First-principles data

1. CuKS (Pnma): r2SCAN+D3(BJ)-ATM atomic volume 28.6 Å³/atom
2. PbCdSn2Se4 (C2/m): GGA-PBEsol atomic volume 26.0 Å³/atom
3. Ca$_2$Se$_4$Si (Cmmm): PET-OMat-S (machine-learned potential) atomic volume 27.8 Å³/atom
4. Pb$_3$SSe$_2$SnTe (C2/m): GGA-PBEsol atomic volume 28.4 Å³/atom
5. Hf2InAl (P4/mmm): PET-OMAD-S (machine-learned potential) atomic volume 19.7 Å³/atom
6. Bi$_2$Ni (Pa$\bar{3}$): r2SCAN meta-GGA atomic volume 23.3 Å³/atom
7. Y2Ag2ZrTiS8 (C2/m): r2SCAN meta-GGA atomic volume 22.8 Å³/atom
8. YCo2BGe (I4mm): GGA-PBEsol atomic volume 13.1 Å³/atom
9. CoCu$_2$Pt (P4mm): EAM (force field) atomic volume 12.1 Å³/atom
10. MgPbSe$_3$Sn (C2): PET-MAD-S 1.6 (machine-learned potential) atomic volume 26.0 Å³/atom
11. AsCaHZn (Cmc2$_1$): PET-OMat-S (machine-learned potential) atomic volume 18.2 Å³/atom
12. CuPt$_2$ (P6$_3$/mmc): MEAM (force field) atomic volume 14.2 Å³/atom
13. I$_3$Np (Cmcm): r2SCAN+D3(BJ) atomic volume 37.9 Å³/atom
14. MgSe$_2$Zn (Pna2$_1$): HSE06 hybrid DFT atomic volume 24.8 Å³/atom
15. Cu$_2$NiSn$_4$ (C2/m): GGA-PBEsol atomic volume 19.1 Å³/atom
16. GaHf$_2$Ni$_2$ (P4/mbm): r2SCAN meta-GGA atomic volume 15.7 Å³/atom